Simulation summary

r2SCAN gives Pd3Zn (Pm-3m) a mass density of 11.00 g/cm3, an energy above the lowest-energy combination of other phases of 47 meV per atom, a cohesive energy (E_coh) of 3.76 eV atom⁻¹ and a density of states at the Fermi level of 1.00 per eV per atom. r2SCAN predicts that the (111) surface of Ba2O(O2) (Pbcn) has a γ_surf of 0.52 J/m2. r2SCAN predicts that ScHf5N3 (C2/m) has a bulk modulus B of 190 GPa. r2SCAN gives Ta10Ni2Rh3 (111) (Pnnm) (no spin) a γ_surf of 2.76 J/m2. RPBE predicts that the (130) surface of CaSc4O6 (Cmcm) has a RPBE adsorption energy of H of -0.71 eV, a RPBE Ead(NH2) of -1.38 eV and a RPBE adsorption energy difference ΔE_H − ΔE_NH2 of 0.68 eV. r2SCAN gives calcium metatantalate (Pmc21) a self-trapping energy EST of a hole of 0.75 eV and a hole polaron level depth (ε_pol − E_VBM) of 1.96 eV. r2SCAN gives interstitial He in SrY2Al8C8 (P2/m) a binding energy of a single interstitial He atom of -0.40 eV, a ΔV on adding one He atom of 3.0 Å3 and a change in total magnetization of the cell upon insertion of one He atom of 0.00 μB. r²SCAN+rVV10 gives scandium sesquiselenide (Fddd) a mass density of 4.55 g/cm3, an energy above the lowest-energy combination of other phases of -99 meV per atom and a cohesive energy (E_coh) of 5.28 eV atom⁻¹. In the lab, it shows a density of 4.55 g/cm³ (Sc2S3 type, orthorhombic, 298 K) and a cohesive energy of 4.91 eV per atom (heats of formation). r2SCAN predicts that Mg2Ti18Al4C15 (C2/m) has an E_form of -0.83 eV atom⁻¹. HSE06 predicts that Th3GeO8 (I-42m) has a calculated Eg^dir of 6.15 eV, a calculated band-gap energy (incl. SOC) of 5.64 eV, a mass density of 8.83 g/cm3 and an energy above the lowest-energy combination of other phases of 80 meV per atom. r²SCAN+rVV10 predicts that Sn2PBr (0001) (R-3m) has an IP of 5.08 eV. the RPA on formation and cohesion (on r²SCAN's orbitals) gives tungsten diarsenide (C2/m) (remark: from grey As) a RPA-calculated E_form of -0.12 eV atom⁻¹. HSE06 predicts that Cd2GeSiN4 (Pc) has an E_form of -0.30 eV atom⁻¹. HSE06 predicts that Na2NbSbO6 (R-3) has a calculated Eg^dir of 5.06 eV. HSE06 predicts that MgCdSi2As4 (I-4) has an atomic volume of 23.7 Å³/atom. r2SCAN predicts that low-temperature monoclinic barium bismuth oxide (P21/c) has a mass density of 7.90 g/cm3, an energy above the lowest-energy combination of other phases of -21 meV per atom and a cohesive energy (E_coh) of 4.56 eV atom⁻¹. In the lab, BaBiO3 (orthorhombic) shows a density of 7.88 g/cm³.